Calculated properties

## CoSi2(111) (bare, Si-Co-Si termination), surface Si atom (bonded to 3 Co and Si, and to N of the adsorbate; 0.1 Å above the adsorbate-free surface's top heavy atom; one of 2 alike) beside intact adsorbed ZrCp(NMe2)3, coverage = 0.91/nm2
r²SCAN+rVV10 results
shortest bond length Si-Co: 2.26 Å
longest bond length Si-Co: 2.31 Å
bond length Si-Si: 2.60 Å
bond length Si-N (to the adsorbate): 1.87 Å

## w-Al0.67Sc0.33N:Y with Y at 8.33% of cation sites, (0001) film, -2% biaxial strain, one Al28Sc16Y4N48 SQS
DFT (r2SCAN) results
remark: the same calculation in r2SCAN+rVV10 missed its lab check
electromechanical coupling kt²: 12.0 %

## amorphous indium gallium zinc oxide with an atomic ratio of In:Ga:Zn = 1:1:4, Zn atom (bonded to 4 O at 1.96 to 2.03 Å), quenched structure 3, no defects
DFT (r2SCAN) results
remark: such values missed their lab check; a learned potential made the glass
quadrupole coupling C_Q of ⁶⁷Zn: 17.8 MHz
field-gradient asymmetry η: 0.67

## tetragonal polymorph of HfO2 (P42/nmc) with cerium replacing 6.25% of the host cations, polar-phase (111) in-plane lattice, ε_∥ = -2%, this phase in its lowest-energy epitaxial orientation, single quasirandom Hf30Ce2O64 supercell
r²SCAN+rVV10 results
remark: this method missed its lab check; the tetragonal cell is distorted, and is tetragonal only on average
mean static permittivity (at fixed strain): 23.3
static permittivity normal to the film (at fixed strain, with its fourfold axis at about 55° to the film's normal): 19.5
lowest principal static permittivity (at fixed strain): 16.3
middle principal static permittivity (at fixed strain): 22.8
highest principal static permittivity (at fixed strain): 30.7

## lutetium-doped Hf0.5Zr0.5O2 in the polar Pca2_1 phase, Lu on 6.25% of cation sites with compensating V_O on 1.56% of O sites, (111) film, 0% biaxial strain, Hf15Zr15Lu2O63 SQS cell, single domain, axis 1 = long axis, axis 3 ∥ P (fluorite reference)
DFT-PBEsol results
remark: not checked against measurements
piezoelectric constant e33: -1.19 C/m²
piezoelectric constant e31: -1.20 C/m²
piezoelectric constant e32: -1.40 C/m²
piezoelectric constant e15: -0.17 C/m²
piezoelectric constant e24: 0.71 C/m²

## gas-phase reaction CF3CHCHC(CF3)O → CF2CCHC(CF3)O + HF
PBE0-D3(BJ) results
remark: not checked against measurements
reaction enthalpy at 298 K: 189.8 kJ/mol
reaction entropy at 298 K and 1 bar: 150 J/(mol K)

## the reaction SiFCH3* → CH3* + SiF* on Ru(0001)
optB88-vdW//rev-vdW-DF2 results
remark: the same calculation in rev-vdW-DF2 missed its lab check
activation barrier from the adsorbed reactant: 0.33 eV

## gas-phase reaction Al(N(CH3)2)2(dmap) → AlH(N(CH3)2)(dmap) + CH3NCH2, dmap: 1-dimethylamino-2-propoxide
CCSD(T)//PBE0-D3(BJ) results
remark: the same calculation in ωB97M-V missed its lab check on main-group barriers
activation enthalpy at 298 K (one step): 215.8 kJ/mol

## polar orthorhombic (Pca21) ZrO2 with Te on 12.5% of the cation sites, stress-free, one quasi-random Zr28Te4O64 cell, uniform polarization reversal with the polar and spacer layers swapping roles
DFT (r2SCAN) results
remark: the same calculation in r2SCAN+rVV10 missed its lab check; real films switch at far lower fields
intrinsic coercive field from the path's steepest slope (forward): 21.7 MV/cm
intrinsic coercive field from the path's steepest slope (backward): 20.6 MV/cm

## c-Si, substitutional Ag atom (Ag_{Si}), most stable configuration of each charge state
DD-r²SCAN results
remark: the spin is unsure
transition level above valence band (0/-1): 0.68 eV
pressure coefficient of the transition level's height above the valence band (0/-1): -11 meV/GPa
pressure coefficient of the transition level's depth below the conduction band (0/-1): -6 meV/GPa
measured: Si (Fd-3m): defect level above the valence band = 0.34 eV (for Ag, 300 K, acceptor)

## oxidative addition Co(CO)2(NO)(g) + H2O(g) → CoH(OH)(CO)2(NO)(g)
ωB97X-D3(BJ) results
remark: spin-contaminated
O-H distance (broken bond, in the product): 2.33 Å
O-H Mayer bond order (broken bond, in the product): 0.03
Co-O distance (new bond in the product): 1.82 Å
Co-O Mayer bond order (new bond in the product): 1.01
Co-H distance (new bond in the product): 1.47 Å
Co-H Mayer bond order (new bond in the product): 0.80

## amorphous In-Ga-Zn oxide (In:Ga:Zn = 2:3:1), In atom (neighbours O at 2.12, 2.14, 2.23 and 2.36 Å; H at 2.03 Å; nearest metal Ga at 2.90 Å; 1.84 Å from the defect) at an O vacancy holding one H (charge 0; as H on metal; the missing O was bonded to 1 In and 2 Ga; nearest metals In at 1.8 Å, Ga at 1.9 Å, Ga at 2.4 Å, Zn at 2.8 Å and In at 3.0 Å)
DFT (r2SCAN) results
remark: not checked against measurements; a learned potential made the glass; this method's Ga and In couplings were 30 to 70% too small in two measured radicals; the isotropic part lacks core polarization; this form is never the stable one in HSE06
isotropic ¹¹⁵In hyperfine coupling: 1030 MHz
principal ¹¹⁵In hyperfine value (smallest in size): 986 MHz
principal ¹¹⁵In hyperfine value (middle in size): 997 MHz
principal ¹¹⁵In hyperfine value (largest in size): 1108 MHz

## α-quartz SiO2 in P3221, B on Si's site next to interstitial H, charge +1, spin 1/2, about C1 symmetry, nucleus: O with 1 B at 1.37 Å and 1 Si at 1.63 Å, 2.38 Å from the atom with the most spin
PBEsol on HSE06 geometries results
remark: HSE06, which gave the structure, may spread the hole too far
isotropic ¹⁷O hyperfine coupling a: -4.89 MHz
axial ¹⁷O hyperfine coupling b (A∥ = a + 2b): -9.08 MHz
quadrupole coupling eQVzz/h of ¹⁷O: -5.80 MHz
net spin on the atom (in its Voronoi cell): 0.056 electrons

## α-TeO2 in P41212, Na on Te's site
hybrid DFT (HSE06) results
highest stable charge: 1 e
lowest stable charge: -3 e

## InAs in F-43m, 30° Shockley partial, Burgers vector 1/6⟨112⟩, line along ⟨110⟩, glide plane (111), core structure: glide set, with its core atoms paired along the line, dipole array with cores 21 Å apart
DFT (r2SCAN) results
remark: the same calculation in HSE06 missed its lab check; the cell has little or no gap, so it may not be converged; bands overlap or are partly filled
highest filled level above the bulk valence band (over both cores, with a bulk gap of 0.08 eV): 0.17 eV
lowest empty level above the bulk valence band (over both cores, with a bulk gap of 0.08 eV): 0.15 eV

## Mo(110) (clean surface), Si atom (in C3H9Si; bonded to 3 C, and to 3 Mo of the surface) of the adsorbed product of the step SiHMe3 → SiMe3* + H*, coverage = 0.89/nm2
PBEsol ΔSCF on r²SCAN+rVV10 geometries results
remark: its lab check passed, but had no case like this; the product may have lower forms
core-level Si 2p3/2 binding energy (from the Fermi level, calibrated to one measured line): 99.87 eV

## gas-phase reaction [GaMe2(SH)]2 → 2 GaMe2(SH)
a collision-limit estimate on r²SCAN-D4//PBE0-D3(BJ) results
remark: not checked against measurements
log10 of an upper bound on the high-pressure rate constant in s⁻¹ (200 °C): 6.8
log10 of an upper bound on the high-pressure rate constant in s⁻¹ (300 °C): 9.1
log10 of an upper bound on the high-pressure rate constant in s⁻¹ (400 °C): 10.7

## reaction Ir(EtCp)(CO)2* → Ir(EtCp)(CO)* + CO* on Ir(111)
rev-vdW-DF2 results
Ir-C distance in the transition state (breaking bond): 2.38 Å
magnitude of the transition state's imaginary frequency (rigid slab): 82 cm-1
net Bader charge on the adsorbate in the transition state: 0.07 e
zero-point correction to the forward barrier: 0.04 eV

## zinc-blende SiGe, B at an interstitial site (B_{i}), an ordered alloy, charge 0, spin 1/2, about Cs symmetry, nucleus: Si with 4 Ge at 2.32 to 2.41 Å, 2.32 Å from the atom with the most spin, mean of 2 alike
hybrid DFT (HSE06) results
remark: this charge is never the stable one; the isotropic part lacks core polarization
principal ²⁹Si hyperfine value (smallest in size): -18.0 MHz
principal ²⁹Si hyperfine value (middle in size): -19.4 MHz
principal ²⁹Si hyperfine value (largest in size): -24.4 MHz

## amorphous layers of HfO2 and SiO2 between TiN(001) contacts with 1.7 × 10¹⁴ cm⁻² of additional oxygen, O atom (bonded to 1 Ti at 1.96 Å and 2 Hf at 2.00 to 2.13 Å; 2.7 Å from the defect's centre; 1.9 Å into the amorphous HfO2 from the electrode's outer plane) at interstitial F (1.8 Å into the amorphous HfO2 from the electrode's outer plane) in a stack
r²SCAN ΔSCF results
remark: atoms' shifts narrowly missed their lab check; one small model of the interface; includes a wider rearrangement of the stack; the oxide's binding energies are probably too high
core-level O 1s binding energy (from the Fermi level, calibrated to one measured line): 530.44 eV

## amorphous indium gallium zinc oxide with an atomic ratio of In:Ga:Zn = 1:2:1, O atom (neighbours Ga at 1.84 Å (which has 4 O), Ga at 1.86 Å (4 O), Zn at 1.89 Å (4 O); 2.48 Å from the defect) at an O vacancy (charge +2; the missing O was bonded to 3 Ga; nearest metals Ga at 2.5 Å, Ga at 2.7 Å, Ga at 3.3 Å, Zn at 3.3 Å and Zn at 3.4 Å)
DFT (r2SCAN) results
remark: such values missed their lab check; a learned potential made the glass; includes a lasting rearrangement of the glass
quadrupole coupling C_Q of ¹⁷O: 5.58 MHz
field-gradient asymmetry η: 0.30

## amorphous InGaZnO4, H atom (neighbours Zn at 1.57 Å (which has 3 O), In at 2.25 Å (6 O); nearest O at 2.48 and 2.67 Å) at an O vacancy holding one H (charge +1; as H on metal; the missing O was bonded to 1 In, 1 Ga and 2 Zn; nearest metals Ga at 2.0 Å, Zn at 2.2 Å, Zn at 2.4 Å, In at 3.0 Å and Ga at 3.1 Å)
HSE06 on r²SCAN geometries results
remark: such values missed their lab check, which had only other elements; a learned potential made the glass
quadrupole coupling C_Q of ²H: 0.072 MHz
field-gradient asymmetry η: 0.10

## an extra Cu atom in organosilicate glass (SiCOH) with one methyl group to three Si, charge 0, mean over cells' lowest sites
DFT (r2SCAN) results
remark: not checked against measurements; the glass is a bond-switching model
solution energy (against bulk Cu): 3.48 eV
solution energy (against a free Cu atom): -0.42 eV

## non-defect Zn-O bond near the interface of a-In3GaZn2O8 covered by a-HfO2, 0.9 Å into the amorphous HfO2 from interface 1, total charge 0, reaction: among the atoms of Zn-O + HF, a step that breaks O-H and Hf-O and forms Zn-O, O-Hf and O-H
RPBE results
remark: one path at one site in one model; a more direct path may be much lower; more than one step, with one saddle converged; not checked against measurements
energy of the transition state relative to the neutral site alone and HF in the gas: 0.98 eV